First-principles data

[GGA-PBEsol] RhCo2Pt in I-4m2, (100) surface plane, 3.7 Å film: work function = 5.1 eV
[r2SCAN+SOC] YAu in Cmcm, (100) surface plane, 5.5 Å film: work function = 3.5 eV
[HSE12s] Ti2NbIn in Cmcm, (001) surface plane, 4.7 Å film (remark: doubtful: the cells may differ in a second way, such as a distortion that only some of them made, so their differences needn't come from the stated change): work function = 4.4 eV
[GGA-PBEsol] Nb2CrMn in Fm-3m, (110) surface plane, 10.8 Å film: work function = 4.6 eV
[LDA] PdAu2 in R-3m, (11-20) surface, 7.1 Å film: work function = 5.3 eV
[r²SCAN] Sc3Ir2Cu in Cmmm, (100) surface plane, 6.8 Å film: work function = 3.7 eV
[GGA-PBEsol] Pd3CuZn in Cmcm, (010) surface plane, 8.3 Å film (remark: doubtful): work function = 5.0 eV
[r²SCAN] Zr4TiIn3 in I4/mmm, (100) surface plane, 6.5 Å film: work function = 3.8 eV
[r2SCAN+SOC] Zr2AlSi2 in C2/c, (010) surface plane, 10.4 Å film: work function = 3.8 eV
[MS1] Sc2InN in Cmcm, (001) surface plane, 11.2 Å film: work function = 3.3 eV
[GGA-PBEsol] Pd8CuIn2 in C2/m, (100) surface plane, 20.0 Å film: work function = 4.4 eV
[HSE06] HfTaSi, (100) film, about 11 Å thick (on the ordered crystal's own axes), with Zr for the outermost Ta: work function = 3.8 eV